Within HSE06 ΔSCF on r2SCAN+rVV10 geometries, a surface Si atom (bonded to H and 2 Si; 0.1 Å above the adsorbate-free surface's top heavy atom) beside adsorbed atomic H on H-terminated Si(100)-(2×1) (one H per dimer atom) (coverage = 0.85/nm2) (remark: its lab check passed, but had no case like this; a bond of the surface opens; less sure, as electrons probably drifted into a level that the hole pulls down) is found to have a Si 2p3/2 binding energy (referenced to the vacuum level of the adsorbate-free surface, calibrated to one measured line) of 104.17 eV and a Si 2p3/2 core-level shift with respect to the substrate line of 0.25 eV.